Simulation summary

According to r2SCAN, Al4NPAs2 (Cm) (remark: doubtful) has a mh* (harmonic average over directions) of 0.463 mₑ.
At the LDA level, zirconium germanate (#14) shows a mh* (harmonic average over directions) of 1.896 mₑ.
According to PBEsol, LaAlO3 (Imma) (at 3 GPa) (remark: doubtful) has a mh* (harmonic average over directions) of 1.536 mₑ.
According to AM05, sodium hexafluoroarsenate (#225) (remark: doubtful) has a mh* (harmonic average over directions) of 5.545 mₑ.
According to PBE, Hg1 Li2 O6 Si2 (#148) (remark: doubtful) has a mh* (harmonic average over directions) of 2.718 mₑ.
According to PBEsol+D3, Ca1 Te4 Zn3 (#38) (remark: doubtful) has a mh* (harmonic average over directions) of 0.625 mₑ.
At the r2SCAN level, As1 Bi1 K2 S6 Sn1 (#143) (+2% biaxial strain in the (0001) plane) shows a mh* (harmonic average over directions) of 1.167 mₑ, an E(ε) − E(0) of 5.967 meV/atom and an average in-plane stress (tensile positive) of 1.780 GPa.
According to PBE, Ge1 O4 Si1 (#119) (remark: doubtful) has a mh* (harmonic average over directions) of 2.574 mₑ.
According to r2SCAN, Mg2GeSiO6 (R3) has a mh* (harmonic average over directions) of 2.186 mₑ.
At the PBEsol level, pyrochlore ytterbium titanate (remark: doubtful) shows a mh* (harmonic average over directions) of 0.650 mₑ.
At the PBEsol+D3 level, kyanite (Al2SiO5) (at 4.5 GPa) shows a mh* (harmonic average over directions) of 2.333 mₑ.
At the WC level, Cd2ZnF6 (P-3m1) (remark: doubtful) shows a mh* (harmonic average over directions) of 3.688 mₑ.
According to vdW-DF-cx, Ca2 O8 P2 Sr1 (#166) (+3.6% uniaxial strain along [0001]) has a mh* (harmonic average over directions) of 2.012 mₑ.
At the PBEsol level, Al1 Ga1 In2 N4 (#82) shows a mh* (harmonic average over directions) of 0.325 mₑ.
At the GLLB-SC level, a two-dimensional structure of Pt1 S6 Ti1 Zr1 (+1.5% biaxial strain in its plane) shows a mh* (harmonic average over directions) of 0.464 mₑ.
According to PBEsol, La4 O4 S1 Se1 (#10) (+1.2% biaxial strain in the (001) plane) has a mh* (harmonic average over directions) of 1.100 mₑ, an E(ε) − E(0) of 2.796 meV/atom and an average in-plane stress (tensile positive) of 1.978 GPa.